Fe3SnSe2 in No. 194
functional: DFT-LDA
elastic constant C13: 12.70 GPa
elastic constant C33: 44.33 GPa
elastic constant C44: 12.92 GPa
largest spin moment on one atom: 2.506 μB
magnetocrystalline anisotropy (positive for an easy axis): 0.145 meV/atom
magnetocrystalline anisotropy per volume (positive for an easy axis): 1.333 MJ/m³

YHf2Al4 in No. 139, +1.6% (001) biaxial strain, out-of-plane dimension fixed
functional: MACE-MPA-0 (machine-learned potential)
energy relative to the unstrained cell: 7.043 meV/atom
mean in-plane stress, positive in tension: 3.403 GPa

Ag4SnSiS6 in No. 8
functional: r²SCAN
volume: 22.8 Å³ per atom

SrCuBi in No. 129
functional: GGA-PBEsol
bulk modulus: 44 GPa

In4P3As in No. 160
functional: r²SCAN
remark: doubtful
static permittivity: 13.4

BaCo2O3 in No. 65
functional: PET-OMat-S (machine-learned potential)
shear modulus (Hill average): 40.36 GPa
Young's modulus (Hill average): 104.4 GPa
Poisson's ratio (Hill average): 0.293
longitudinal speed of sound in a polycrystal: 5.045 km/s
transverse speed of sound in a polycrystal: 2.727 km/s
elastic Debye temperature: 363.7 K

ZrCoNiCu in No. 47
functional: HSEsol
theoretical band gap: 0.00 eV

SrAl6 in No. 123
functional: r²SCAN
density of states within about 0.2 eV of the Fermi level: 0.305 states/eV per atom